Calculated properties

When O_i in a-In-Ga-Zn-O (In:Ga:Zn = 3:1:1) (at a site where it rests at charge 0 as a peroxide ion, with O bonded to Zn at 2.01 Å, Zn at 2.01 Å, Zn at 2.09 Å, and O bonded to Zn at 1.95 Å, In at 2.42 Å, Zn at 2.46 Å) is calculated with DD-PBE0 (remark: a learned potential made the glass; not checked against measurements, and a related check on crystals missed; a single hole may be bound too weakly; one site in one model), the (0/−1) charge transition level below the CBM is 0.64 eV, the (−1/−2) charge transition level below the CBM is 1.57 eV, the (0/−1) charge transition level above the VBM is 2.54 eV and the (−1/−2) charge transition level above the VBM is 1.61 eV.

When a single O2 molecule in an interstitial position in amorphous 1:2 In-Ga oxide (site next to a void, relaxing at q = 0 to triplet O2 with no O–metal bonds) is calculated with DD-PBE0 (remark: a learned potential made the glass; not checked against measurements, and a related check on crystals missed; one site in one model), the (0/−2) charge transition level below the CBM is 1.38 eV, the (0/−1) charge transition level below the CBM is 1.54 eV and the (−1/−2) charge transition level below the CBM is 1.23 eV.

When interstitial O in amorphous In-Ga-Zn oxide (In:Ga:Zn = 2:1:3) (at a site where it rests at charge 0 as a peroxide ion, with O bonded to Ga at 1.91 Å, In at 2.38 Å, and O bonded to Zn at 2.01 Å, Zn at 2.02 Å, Zn at 2.15 Å) is calculated with HSE06 (remark: a learned potential made the glass; not checked against measurements, and a related check on crystals missed; the RPA puts such levels lower in energy; one site in one model; includes a lasting rearrangement of the glass), the (0/−2) charge transition level below the CBM is 0.77 eV.

When O interstitial in amorphous InGaZnO4 (cooling rate 270 K/ps) (at a site where it rests at charge 0 as a peroxide ion, with O bonded to Ga at 2.10 Å, In at 2.19 Å, Ga at 2.28 Å, and O bonded to In at 2.22 Å, In at 2.24 Å) is calculated with r²SCAN (remark: a learned potential made the glass; not checked against measurements, and a related check on crystals missed; the RPA puts such levels lower in energy; one site in one model; includes a lasting rearrangement of the glass), the (0/−2) charge transition level below the CBM is 1.04 eV.

When an interstitial O2 molecule in amorphous In-Ga-Zn oxide (In:Ga:Zn = 1:3:2) (at a site beside a void where it rests at charge 0 as a triplet O2 molecule, with O bonded to no metal, and O bonded to no metal) is calculated with r²SCAN (remark: a learned potential made the glass; not checked against measurements, and a related check on crystals missed; one site in one model), the (0/−2) charge transition level below the CBM is 0.22 eV, the (0/−1) charge transition level below the CBM is 0.35 eV and the (−1/−2) charge transition level below the CBM is 0.09 eV.

We ran DD-PBE0 on a peroxide defect (q = +2) formed by hole self-trapping in amorphous In-Ga oxide with In:Ga = 1:1 (on atoms within a few Å of an O site at the top of the valence band, originally bonded to In at 2.00 Å, In at 2.04 Å) (remark: a learned potential made the glass; not checked against measurements, and a related check on crystals missed; one site in one model; includes a lasting rearrangement of the glass) and found that its (+2/0) charge transition level below the CBM is 1.92 eV and its (+2/0) charge transition level above the VBM is 1.53 eV.

We ran r²SCAN on N on O's site in amorphous In-Zn oxide (In:Zn = 1:5) (at an O site originally bonded to Zn at 1.96 Å, Zn at 1.98 Å, Zn at 2.00 Å, In at 2.23 Å) (remark: a learned potential made the glass; not checked against measurements, and a related check on crystals missed; a single hole may be bound too weakly; one site in one model; the holes would rather be in the valence band) and found that its (+1/0) charge transition level below the CBM is 0.87 eV and its (+1/0) charge transition level above the VBM is -0.01 eV.

We ran DD-PBE0 on N on O's site in amorphous Ga-Zn oxide (Ga:Zn = 2:1) (at an O site originally bonded to Ga at 1.85 Å, Ga at 1.92 Å, Zn at 2.20 Å, Zn at 2.24 Å) (remark: a learned potential made the glass; not checked against measurements, and a related check on crystals missed; one site in one model; may include the glass's own relaxation) and found that its (+1/−1) charge transition level below the CBM is 2.04 eV and its (+1/−1) charge transition level above the VBM is 2.58 eV.